Simulation summary

compound; system; theory; remark; result
thermal ALD of MoSi2 with MoCl4 precursor followed by SiH3CH3 co-reactant on MoSi2(10-11) (hexagonal phase, Si termination); doses: 10 Pa for 2 s then 100 Pa for 10 s, with 5 s purges; a mean-field microkinetic model on optB88-vdW//rev-vdW-DF2 (worse than guessing on published processes); "this model missed its lab check; some by-products' volatility is assumed; saturation is unsure, as dense layers rebuild the surface; no growth of MoSi2; that may be false, as this functional puts deposition too far uphill"; "net Mo gain per ALD cycle at a substrate temperature of 100 °C 0.00 atoms/nm²; net Si gain per ALD cycle at a substrate temperature of 100 °C 0.00 atoms/nm²"
thermal atomic layer deposition of Mo on Mo(321) from Mo(CO)6 and H2, with Mo(CO)6 dosed first; doses: 10 Pa for 2 s then 100 Pa for 10 s, with 5 s purges; a mean-field microkinetic model on RPBE//rev-vdW-DF2 (worse than guessing on published processes); "this model missed its lab check; every site acts as a step edge in the model; the model has no sink for the precursor's carbon, so any that stays limits growth; saturation is unsure, as dense layers rebuild the surface; unlimited, CVD-like growth from an endless supply of gas, with solid C favoured; the precursor alone deposits more if its residues can form a compound; not yet steady"; net Mo gain per ALD cycle at a substrate temperature of 100 °C 77 atoms/nm²
AB-type thermal ALD process for Mo5Si3 on Si-terminated Mo5Si3(110) (A = Mo(N(CH3)2)4, B = Si3H8); doses: 10 Pa for 2 s then 100 Pa for 10 s, with 5 s purges; a mean-field microkinetic model on optB88-vdW//rev-vdW-DF2 (worse than guessing on published processes); "this model missed its lab check; growth from the precursor alone may be false; the model has no sink for the precursor's carbon, so any that stays limits growth; saturation is unsure, as dense layers rebuild the surface; unlimited, CVD-like growth from an endless supply of gas, off the film's composition, with solid C favoured; the precursor alone deposits more if its residues can form a compound; not yet steady"; "net Mo gain per ALD cycle at a substrate temperature of 400 °C 0.20 atoms/nm²; net Si gain per ALD cycle at a substrate temperature of 400 °C 0.40 atoms/nm²"
thermal ALD of Mo2N on Mo/N-terminated β-Mo2N(001) from MoO2Br2, then H2, then NH3; doses: 10 Pa for 2 s then 100 Pa for 10 s then 100 Pa for 10 s, with 5 s purges; a mean-field microkinetic model on RPBE//rev-vdW-DF2 (worse than guessing on published processes); "this model missed its lab check; the model lacks some of a nitride's states, so a lack of growth may be false; saturation is unsure, as dense layers rebuild the surface; no growth of Mo2N; that may be false, as this functional puts deposition too far uphill"; "net Mo gain per ALD cycle at a substrate temperature of 100 °C 0.00 atoms/nm²; net N gain per ALD cycle at a substrate temperature of 100 °C 0.00 atoms/nm²; net Mo gain per ALD cycle at a substrate temperature of 200 °C 0.00 atoms/nm²; net N gain per ALD cycle at a substrate temperature of 200 °C 0.044 atoms/nm²; net Mo gain per ALD cycle at a substrate temperature of 300 °C 0.010 atoms/nm²; net N gain per ALD cycle at a substrate temperature of 300 °C 0.010 atoms/nm²"